DFT results

Crystal	Method	Remark	Result
H-occupied O vacancy in amorphous In-Ga oxide with In:Ga = 1:1	HISS	a learned potential made the glass; not checked against measurements; in r2SCAN it would probably ionise first at some sites	inter-site standard deviation of the lowest single-step barrier, metal-bound H to hydroxyl, charge +1 0.36 eV; σ(Ea,min) over sites for a single metal-to-metal H hop, q = +1 0.81 eV
interstitial H in amorphous Ga-Zn oxide (Ga:Zn = 1:2)	HISS	a learned potential made the glass; not checked against measurements	SD over sites of the lowest one-hop proton transfer barrier to another O, charge state +1 0.24 eV
hydrogen interstitial (H_i) in amorphous Ga-Zn oxide with Ga:Zn = 1:1	HSE	a learned potential made the glass; not checked against measurements; in r2SCAN it would probably ionise first at some sites; a larger cell would probably lower r2SCAN's barrier at some sites	inter-site standard deviation of the lowest single-step barrier, metal-bound H to hydroxyl, charge -1 0.39 eV
oxygen vacancy, amorphous InGaZnO4, 270 K/ps cooling	HISS	a learned potential made the glass; not checked against measurements; in r2SCAN it would probably ionise first at most sites; a larger cell would probably lower r2SCAN's barrier at most sites	standard deviation over sites of the lowest single-hop vacancy migration barrier, charge 0 0.76 eV
an O vacancy in amorphous In-Zn oxide (In:Zn = 5:1)	HSE	a learned potential made the glass; not checked against measurements	standard deviation over sites of the lowest single-hop vacancy migration barrier, charge +2 0.28 eV
interstitial H in amorphous In-Ga-Zn-O with an In:Ga:Zn atomic ratio of 3:1:2	DD-PBE0	a learned potential made the glass; not checked against measurements	SD over sites of the lowest one-hop proton transfer barrier to another O, charge state +1 0.22 eV
one H atom captured in an O vacancy in a-InGaZnO_x (In:Ga:Zn = 5:1:3)	DD-PBE0	a learned potential made the glass; not checked against measurements; in r2SCAN it would probably ionise first at some sites	σ(Ea,min) over sites for a single metal-to-metal H hop, q = +1 0.82 eV; inter-site standard deviation of the lowest single-step barrier, metal-bound H to hydroxyl, charge +1 0.29 eV
an O vacancy holding one H in amorphous In-Ga-Zn oxide (In:Ga:Zn = 2:1:2)	HISS	a learned potential made the glass; not checked against measurements; in r2SCAN it would probably ionise first at some sites	inter-site standard deviation of the lowest single-step barrier, metal-bound H to hydroxyl, charge +1 0.39 eV